Simulation summary

At the DFT-r2SCAN level, an O atom (of a hydroxyl; neighbours Ga at 2.03 Å (which has 5 O), In at 2.08 Å (4 O); H at 0.981 Å; 0.98 Å from the defect) at interstitial H (charge +1; as a hydroxyl; nearest metals Ga at 2.4 Å, In at 2.7 Å, Ga at 2.8 Å, Zn at 2.9 Å and In at 3.5 Å) in a-InGaZnO4 (low density, 5.53 g/cc) (remark: not checked against measurements; a learned potential made the glass; without the cell's charged background, about 0.2 eV higher per unit of positive charge; with the core hole its sign may differ) shows an O 1s binding energy shift in the initial-state approximation, relative to the O mean in the pristine film of 1.32 eV and an initial-state contribution to the O 1s binding energy shift, referenced to the same atom with no defect present of 1.33 eV.